Computed values

Compound & Space group & System & Functional & Migration energy for vacancy-mediated Mg diffusion along the most favorable pathway [eV] \\
\hline
chalcopyrite MgSiN2 & I-42d & ion: Mg, by: vacancy, directions: 1 & r²SCAN (on a learned potential's structures, which DFT didn't relax again where its forces were small, with any size correction from that potential's own relaxations) & 0.36 \\